Simulation summary

According to r2SCAN, Lu7Pd2Te2 (Imm2) has an electrons per atom (filled shells, Lu 5d) of 2.1, a band centre from the Fermi level (filled shells, Lu 5d) of -2.14 eV, an electrons per atom (filled shells, Lu 4f) of 14, a band centre from the Fermi level (filled shells, Lu 4f) of -5.38 eV, an electrons per atom (filled shells, Pd 4d) of 9.2 and a band centre from the Fermi level (filled shells, Pd 4d) of -3.83 eV.
According to r2SCAN, orthorhombic Ag2Nb3Se6Te (Amm2) has an electrons per atom (filled shells, Te 5p) of 4.3, a band centre from the Fermi level (filled shells, Te 5p) of -2.67 eV, an electrons per atom (filled shells, Se 4p) of 4.4 and a band centre from the Fermi level (filled shells, Se 4p) of -3.46 eV.
At the r2SCAN+U level, monoclinic GeLi4MnO6 (C2) shows an electrons per atom (filled shells, Mn 3d) of 4.8, a band centre from the valence band top (filled shells, Mn 3d) of -3.41 eV, an electrons per atom (filled shells, Ge 4s) of 0.6, a band centre from the valence band top (filled shells, Ge 4s) of -6.97 eV, an electrons per atom (filled shells, Ge 4p) of 0.9 and a band centre from the valence band top (filled shells, Ge 4p) of -4.26 eV.
At the r2SCAN level, WFe5 (P4/mmm) shows an electrons per atom (filled shells, W 5d) of 5.1, a band centre from the Fermi level (filled shells, W 5d) of -2.97 eV, an electrons per atom (filled shells, Fe 3d) of 6.8 and a band centre from the Fermi level (filled shells, Fe 3d) of -2.37 eV.
At the r2SCAN+U level, tetragonal F6Mg2Mn (P4_2/mnm) shows an electrons per atom (filled shells, Mn 3d) of 5.1, a band centre from the valence band top (filled shells, Mn 3d) of -1.73 eV, an electrons per atom (filled shells, F 2p) of 5.8 and a band centre from the valence band top (filled shells, F 2p) of -4.48 eV.
At the r2SCAN+rVV10 level, triclinic C16H16BeN2O3 (P-1) shows an electrons per atom (filled shells, N 2p) of 3.4, a band centre from the valence band top (filled shells, N 2p) of -4.67 eV, an electrons per atom (filled shells, H 1s) of 0.7, a band centre from the valence band top (filled shells, H 1s) of -5.92 eV, an electrons per atom (filled shells, C 2p) of 2.8 and a band centre from the valence band top (filled shells, C 2p) of -5.09 eV.
According to r2SCAN+rVV10, monoclinic ordered Y3GeTe1.5Se0.5 (C2/m) has an electrons per atom (filled shells, Y 4d) of 2.0, a band centre from the Fermi level (filled shells, Y 4d) of -3.16 eV, an electrons per atom (filled shells, Ge 4s) of 1.3, a band centre from the Fermi level (filled shells, Ge 4s) of -8.43 eV, an electrons per atom (filled shells, Ge 4p) of 3.3 and a band centre from the Fermi level (filled shells, Ge 4p) of -1.98 eV.
At the r2SCAN level, tetragonal Co5Ga4Nb (P4/mmm) shows an electrons per atom (filled shells, Nb 4d) of 4.3, a band centre from the Fermi level (filled shells, Nb 4d) of -2.57 eV, an electrons per atom (filled shells, Co 3d) of 7.9, a band centre from the Fermi level (filled shells, Co 3d) of -2.03 eV, an electrons per atom (filled shells, Ga 4s) of 1.1 and a band centre from the Fermi level (filled shells, Ga 4s) of -7.70 eV.
According to r2SCAN+U, orthorhombic CoGeO4Zn (Cmcm) has an electrons per atom (filled shells, Ge 4p) of 1.0, a band centre from the valence band top (filled shells, Ge 4p) of -5.13 eV, an electrons per atom (filled shells, O 2p) of 5.2 and a band centre from the valence band top (filled shells, O 2p) of -3.53 eV.
At the r2SCAN level, monoclinic Ca4Ga2Sn5 (P2/m) shows an electrons per atom (filled shells, Sn 5p) of 3.2 and a band centre from the Fermi level (filled shells, Sn 5p) of -2.41 eV.
At the r2SCAN level, NbPd9Cu2 (P4/mmm) shows an electrons per atom (filled shells, Nb 4d) of 3.9, a band centre from the Fermi level (filled shells, Nb 4d) of -3.40 eV, an electrons per atom (filled shells, Pd 4d) of 9.3, a band centre from the Fermi level (filled shells, Pd 4d) of -2.88 eV, an electrons per atom (filled shells, Cu 3d) of 9.8 and a band centre from the Fermi level (filled shells, Cu 3d) of -2.09 eV.
According to r2SCAN, cubic Al20Cr2U (Fd-3m) has an electrons per atom (filled shells, U 6d) of 3.2, a band centre from the Fermi level (filled shells, U 6d) of -3.35 eV, an electrons per atom (filled shells, U 5f) of 3.2, a band centre from the Fermi level (filled shells, U 5f) of -0.64 eV, an electrons per atom (filled shells, Cr 3d) of 5.6 and a band centre from the Fermi level (filled shells, Cr 3d) of -2.20 eV.